DFT results

amorphous In-Ga-O with In:Ga = 1:2, O atom (neighbours Ga at 1.84 Å (which has 4 O), Ga at 1.84 Å (4 O), In at 2.14 Å (7 O)), pristine, quenched model 3, 1 eV broadening, energies calibrated against the measured ZnO peak; r2SCAN with a full core hole (remark: not checked against measurements; a learned potential made the glass); absolute height of the 1st of 3 peaks in the oxygen K-edge absorption spectrum: 1.10 Mb; σ_peak (O K-edge, 2nd of 3 peaks): 1.01 Mb; σ_abs at the 3rd of 3 O K-edge peaks: 0.41 Mb
amorphous In-Ga-O with In:Ga = 2:1, O atom (neighbours Ga at 2.07 Å (which has 6 O), In at 2.11 Å (6 O), In at 2.14 Å (6 O), In at 2.42 Å (7 O); 3.67 Å from the defect) at an O vacancy (charge +2; the missing O was bonded to 2 In and 2 Ga; nearest metals In at 1.8 Å, Ga at 2.1 Å, In at 2.2 Å, Ga at 2.6 Å and Ga at 3.4 Å), 1 eV broadening, energies calibrated against the measured ZnO peak; LAK with a full core hole on r2SCAN geometries (remark: not checked against measurements; a learned potential made the glass; includes a lasting rearrangement of the glass); absolute height of the 1st of 2 peaks in the oxygen K-edge absorption spectrum: 1.08 Mb; σ_peak (O K-edge, 2nd of 2 peaks): 0.84 Mb
amorphous In-Zn-O with In:Zn = 2:1, mean spectrum of 8 random O atoms, pristine, quenched model 1, 1 eV broadening, energies calibrated against the measured ZnO peak; r2SCAN with a full core hole (remark: not checked against measurements; a learned potential made the glass); O K-edge peak absorption cross section (single peak): 0.83 Mb
amorphous Ga-Zn-O with Ga:Zn = 2:1, O atom (neighbours Ga at 1.87 Å (which has 4 O), Ga at 1.87 Å (4 O), Ga at 2.07 Å (3 O); 3.14 Å from the defect) at an O vacancy (charge 0; the missing O was bonded to 3 Ga; nearest metals Ga at 1.4 Å, Ga at 1.5 Å, Ga at 2.8 Å, Ga at 3.4 Å and Ga at 3.6 Å), 1 eV broadening, energies calibrated against the measured ZnO peak; r2SCAN with a full core hole (remark: not checked against measurements; a learned potential made the glass; includes a lasting rearrangement of the glass); O K-edge peak absorption cross section (single peak): 1.31 Mb
amorphous oxide with a metal composition of In:Ga:Zn = 1:3:6, O atom (neighbours Ga at 1.83 Å (which has 4 O), Ga at 1.83 Å (4 O), Zn at 1.95 Å (4 O)), pristine, quenched model 5, 1 eV broadening, energies calibrated against the measured ZnO peak; r2SCAN with half a core hole (remark: not checked against measurements; a learned potential made the glass); absolute height of the 1st of 2 peaks in the oxygen K-edge absorption spectrum: 1.47 Mb; σ_peak (O K-edge, 2nd of 2 peaks): 0.50 Mb
amorphous In-Ga-Zn oxide (In:Ga:Zn = 2:1:3), O atom (of a hydroxyl; neighbours Ga at 2.02 Å (which has 6 O), Zn at 2.08 Å (4 O); H at 0.987 Å; 0.99 Å from the defect) at interstitial H (charge +1; as a hydroxyl; nearest metals Zn at 2.3 Å, Ga at 2.5 Å, Ga at 2.6 Å, In at 2.6 Å and In at 2.9 Å), 1 eV broadening, energy scale calibrated to ZnO's measured peak; r2SCAN with half a core hole (remark: not checked against measurements; a learned potential made the glass); absolute height of the 1st of 2 peaks in the oxygen K-edge absorption spectrum: 1.11 Mb; σ_peak (O K-edge, 2nd of 2 peaks): 1.27 Mb
low-density a-InGaZnO4 (ρ = 5.53 g/cm³), O atom (of a hydroxyl; neighbours In at 2.19 Å (which has 6 O), In at 2.20 Å (6 O), Zn at 2.27 Å (4 O); H at 0.981 Å; 0.98 Å from the defect) at interstitial H (charge +1; as a hydroxyl; nearest metals In at 2.6 Å, In at 2.6 Å, Zn at 2.8 Å, Ga at 3.0 Å and Ga at 3.0 Å), 1 eV broadening, energies calibrated against the measured ZnO peak; r2SCAN with half a core hole (remark: not checked against measurements; a learned potential made the glass); absolute height of the 1st of 2 peaks in the oxygen K-edge absorption spectrum: 1.07 Mb; σ_peak (O K-edge, 2nd of 2 peaks): 1.27 Mb
amorphous oxide with a metal composition of In:Ga:Zn = 1:4:1, O atom (neighbours Ga at 1.91 Å (which has 5 O), Zn at 2.03 Å (5 O), Zn at 2.06 Å (4 O), In at 2.11 Å (6 O)), pristine, quenched model 7, 1 eV broadening, energies calibrated against the measured ZnO peak; r2SCAN with a full core hole (remark: not checked against measurements; a learned potential made the glass); O K-edge peak absorption cross section (single peak): 1.27 Mb
amorphous In-Ga-O with In:Ga = 3:1, O atom (neighbours In at 2.10 Å (which has 5 O), In at 2.15 Å (6 O), In at 2.17 Å (6 O)), pristine, quenched model 7, 1 eV broadening, energies calibrated against the measured ZnO peak; LAK with a full core hole on r2SCAN geometries (remark: not checked against measurements; a learned potential made the glass); absolute height of the 1st of 4 peaks in the oxygen K-edge absorption spectrum: 1.10 Mb; σ_peak (O K-edge, 2nd of 4 peaks): 0.63 Mb; σ_abs at the 3rd of 4 O K-edge peaks: 0.61 Mb; O K-edge absorption cross section at the 4th of 4 peaks: 0.36 Mb
amorphous oxide with a metal composition of In:Ga:Zn = 3:2:1, O atom (neighbours Ga at 1.86 Å (which has 4 O), Ga at 1.98 Å (5 O), In at 2.18 Å (6 O), In at 2.26 Å (5 O); 3.97 Å from the defect) at an O vacancy (charge 0; the missing O was bonded to 2 In and 1 Ga; nearest metals In at 1.7 Å, In at 1.9 Å, Ga at 2.6 Å, Ga at 3.1 Å and Ga at 3.4 Å), 1 eV broadening, energies calibrated against the measured ZnO peak; LAK with a full core hole on r2SCAN geometries (remark: not checked against measurements; a learned potential made the glass); absolute height of the 1st of 3 peaks in the oxygen K-edge absorption spectrum: 1.17 Mb; σ_peak (O K-edge, 2nd of 3 peaks): 0.69 Mb; σ_abs at the 3rd of 3 O K-edge peaks: 0.71 Mb
amorphous In-Ga-O with In:Ga = 1:5, O atom (of a hydroxyl; neighbours Ga at 1.88 Å (which has 4 O), Ga at 1.89 Å (5 O); H at 1.043 Å; 1.04 Å from the defect) at interstitial H (charge +1; as a hydroxyl; nearest metals Ga at 2.3 Å, Ga at 2.6 Å, Ga at 2.8 Å, Ga at 2.8 Å and Ga at 2.8 Å), 1 eV broadening, energies calibrated against the measured ZnO peak; r2SCAN with half a core hole (remark: not checked against measurements; a learned potential made the glass); absolute height of the 1st of 2 peaks in the oxygen K-edge absorption spectrum: 1.22 Mb; σ_peak (O K-edge, 2nd of 2 peaks): 1.39 Mb
amorphous Ga-Zn-O with Ga:Zn = 1:5, O atom (neighbours Ga at 1.82 Å (which has 4 O), Zn at 1.99 Å (4 O), Zn at 2.07 Å (4 O), Zn at 2.10 Å (4 O)), pristine, quenched model 5, 1 eV broadening, energies calibrated against the measured ZnO peak; LAK with a full core hole on r2SCAN geometries (remark: not checked against measurements; a learned potential made the glass); absolute height of the 1st of 3 peaks in the oxygen K-edge absorption spectrum: 1.40 Mb; σ_peak (O K-edge, 2nd of 3 peaks): 0.79 Mb; σ_abs at the 3rd of 3 O K-edge peaks: 0.44 Mb
amorphous oxide with a metal composition of In:Ga:Zn = 2:1:1, O atom (neighbours Ga at 1.84 Å (which has 5 O), Zn at 1.87 Å (4 O), Zn at 1.89 Å (4 O)), pristine, quenched model 6, 1 eV broadening, energies calibrated against the measured ZnO peak; r2SCAN with half a core hole (remark: not checked against measurements; a learned potential made the glass); absolute height of the 1st of 4 peaks in the oxygen K-edge absorption spectrum: 1.08 Mb; σ_peak (O K-edge, 2nd of 4 peaks): 1.02 Mb; σ_abs at the 3rd of 4 O K-edge peaks: 0.66 Mb; O K-edge absorption cross section at the 4th of 4 peaks: 0.51 Mb
amorphous oxide with a metal composition of In:Ga:Zn = 4:1:1, O atom (neighbours Ga at 1.88 Å (which has 5 O), Zn at 1.92 Å (4 O), In at 2.07 Å (5 O)), defect-free melt-quenched model 5, after rearrangement to a lower-energy configuration, 1 eV broadening, energies calibrated against the measured peak of ZnO; r2SCAN with a full core hole (remark: not checked against measurements; a learned potential made the glass); absolute height of the 1st of 4 peaks in the oxygen K-edge absorption spectrum: 0.94 Mb; σ_peak (O K-edge, 2nd of 4 peaks): 0.72 Mb; σ_abs at the 3rd of 4 O K-edge peaks: 0.49 Mb; O K-edge absorption cross section at the 4th of 4 peaks: 0.49 Mb
amorphous Ga-Zn oxide (Ga:Zn = 5:1), O atom (neighbours Ga at 1.82 Å (which has 4 O), Ga at 1.85 Å (4 O), Ga at 1.95 Å (5 O)), defect-free, quenched sample 1, 1 eV broadening, energy scale calibrated to ZnO's measured peak; LAK with a full core hole on r2SCAN geometries (remark: not checked against measurements; a learned potential made the glass); absolute height of the 1st of 4 peaks in the oxygen K-edge absorption spectrum: 1.37 Mb; σ_peak (O K-edge, 2nd of 4 peaks): 0.91 Mb; σ_abs at the 3rd of 4 O K-edge peaks: 0.69 Mb; O K-edge absorption cross section at the 4th of 4 peaks: 0.37 Mb
amorphous Ga-Zn-O with Ga:Zn = 1:2, O atom (neighbours Ga at 1.87 Å (which has 4 O), Zn at 1.94 Å (4 O), Zn at 2.02 Å (4 O), Zn at 2.06 Å (4 O)), pristine, quenched model 6, 1 eV broadening, energies calibrated against the measured ZnO peak; r2SCAN with a full core hole (remark: not checked against measurements; a learned potential made the glass); absolute height of the 1st of 2 peaks in the oxygen K-edge absorption spectrum: 1.24 Mb; σ_peak (O K-edge, 2nd of 2 peaks): 1.09 Mb